{"compound": "cesium bismuth fluoride (Cs3BiF6)", "space_group": "No. 148", "method": "DFT (r2SCAN)", "formation energy [eV atom⁻¹]": -2.82}
{"compound": "Ac2HAsO2", "space_group": "No. 156", "method": "DFT (r2SCAN)", "formation energy [eV atom⁻¹]": -2.35}
{"compound": "CsInP2", "space_group": "C2221", "method": "r²SCAN+rVV10", "formation energy [eV atom⁻¹]": -0.48}
{"compound": "barium magnesium phosphide (BaMg2P2)", "space_group": "No. 139", "method": "HSEsol", "formation energy [eV atom⁻¹]": -1.04}
{"compound": "distorted antiperovskite Ca3AsN", "method": "DFT (r2SCAN)", "formation energy [eV atom⁻¹]": -1.30}
{"compound": "potassium barium iridium phosphide (KBaIrP2)", "space_group": "No. 63", "method": "DFT-PBE", "formation energy [eV atom⁻¹]": -0.61}
{"compound": "SrNi2GeP", "space_group": "P4/nmm", "method": "DFT-PBEsol", "formation energy [eV atom⁻¹]": -0.70}
{"compound": "LiW2BO8", "space_group": "No. 4", "method": "DFT (r2SCAN)", "formation energy [eV atom⁻¹]": -2.32}
{"compound": "BeMnSiO4", "space_group": "I-4", "method": "DFT-PBE", "formation energy [eV atom⁻¹]": -2.34}
{"compound": "LiInSe2", "space_group": "R-3m", "method": "DFT (r2SCAN)", "formation energy [eV atom⁻¹]": -0.99}
{"compound": "Tl3TaS4", "space_group": "I-43m", "method": "hybrid DFT (HSE06)", "formation energy [eV atom⁻¹]": -0.76}
{"compound": "molybdenum zinc nitride (Mo2ZnN)", "space_group": "No. 187", "method": "DFT (r2SCAN)", "formation energy [eV atom⁻¹]": -0.20}
{"compound": "CsFeSeF", "space_group": "No. 46", "method": "DFT (r2SCAN)", "formation energy [eV atom⁻¹]": -1.51}
{"compound": "EuNiIr", "space_group": "Cmcm", "method": "DFT (r2SCAN)", "formation energy [eV atom⁻¹]": -0.39}
{"compound": "TiSi5O12", "space_group": "P1", "method": "DFT (r2SCAN)", "formation energy [eV atom⁻¹]": -3.03}
{"compound": "tungsten oxytrichloride", "space_group": "No. 113", "method": "r²SCAN+U+rVV10", "formation energy [eV atom⁻¹]": -1.35, "lab value": "WOCl3 (phase not stated): formation enthalpy = -694.1 kJ/mol (single crystal)"}